Computed values

| formula | system | theory | remark | result |
|---|---|---|---|---|
| solid In2(C4H11OSi)2(CH2SiMe3)4 (C4H11OSi has SMILES C[Si](C)(C)C[O-], CH2SiMe3 has SMILES C[Si](C)(C)[CH2-]) | molecular crystal, P-1 symmetry, primitive-cell Z = 2, hypothetical structure with the Ga analogue as template | r²SCAN-D4//rev-vdW-DF2 | the same calculation in rev-vdW-DF2 missed its lab check on differences between like compounds; melting and decomposition are ignored; this method overstates metal-organics' vapor pressures, on average over tenfold; a very soft mode may overstate the entropy and pressure | log10 vapour pressure (Pa) at 25 °C -3.3; log10 vapour pressure (Pa) at 125 °C 2.9; log10 vapour pressure (Pa) at 175 °C 4.9; log10 vapour pressure (Pa) at 225 °C 6.5; sublimation point at 1 Torr 383 K |
| amorphous In-Ga oxide (In:Ga = 2:1) | O atom (bonded to 1 In and 2 Ga; 2.70 Å from the defect) at an O vacancy holding one H (charge +1; as H on metal; the missing O was bonded to 4 In; nearest metals In at 2.2 Å, In at 2.2 Å, In at 2.4 Å, In at 2.6 Å and In at 3.6 Å) | DFT-r2SCAN | not checked against measurements; a learned potential made the glass; without the cell's charged background, about 0.2 eV higher per unit of positive charge; with the core hole its sign may differ | ΔEB(O 1s, initial state) with respect to the pristine-film O average -0.32 eV; change in the atom's initial-state O 1s binding energy on introducing the defect 0.26 eV |
| H3PO4-mediated Ge–O bond cleavage in Ge(GeH3)3–OGeH3 in water, a cluster model of germanium's native oxide | explicit solvation by 3 further H2O, 1 mol dm⁻³ etchant, by an associative mechanism | PBE0-D3(BJ)/SMD//B3LYP-D4 | this method missed its lab check | largest free energy barrier at 25 °C measured from the reactants or any preceding minimum 59.1 kJ/mol; log10 k (Eyring, per bond, k in s⁻¹, 25 °C, 1 M etchant) 2.4 |
| intermediate in the gas-phase ligand-exchange reaction TaBr5 + Al(N(CH3)2)3 → Ta(N(CH3)2)Br4 + Al(N(CH3)2)2Br | in the singlet state, with the new bonds and those yet to be cleaved | r²SCAN-D4//ωB97X-D3(BJ) | not checked against measurements | 298 K enthalpy referenced to the isolated reactants -121.9 kJ/mol |
| amorphous SiO2 with 4.1 OH per nm² | C atom (in a molecule with no bond to the surface; bonded to 2 H, O and C; C-O 1.44 Å, C-C 1.51 Å) of intact adsorbed (3-aminopropyl)triethoxysilane, coverage 0.69 per nm² | HSE06 ΔSCF on r²SCAN+rVV10 geometries | not checked against measurements; one small patch, and a learned potential made the glass; the surface is metastable, as it has a lower form | core-level C 1s binding-energy shift (relative to C bonded to 2 H, O and C in gaseous APTES) 0.03 eV |
| gas-phase oxidative addition Rh(EtCp)(CO) + H2O → RhH(EtCp)(OH)(CO) | - | ωB97X-D3(BJ) | - | ΔS_rxn at 298 K and 1 bar -156.2 J/(mol K); ΣZPE(products) − ΣZPE(reactants) 6.2 kJ/mol |
| single adatom of Co on Cu(100) with one quarter of its top-layer sites taken by Sb | - | r²SCAN+rVV10 | the adatom is metastable, as it's lower once it enters or rearranges the surface; the added element's arrangement is assumed | energy change on exchange with a top-layer atom -1.211 eV |
| Zn segregant at the Al-terminated Rh(111)/α-Al2O3(0001) coincidence interface | solute at an Rh site, 3.2 Å from the interface plane, 0.75 nm² of interface per solute atom, matching 3:1 surface unit cells, rotated 30°, Al2O3 at -2.2% and -2.2% strain | DFT-r2SCAN | not checked against measurements; an idealized interface, with no sites tried inside the Al2O3; the cell's two interfaces act on each other across the thin layer; the host has moments that may be an artifact | solute binding energy relative to a substitutional site in bulk Rh, negative if bound -0.28 eV |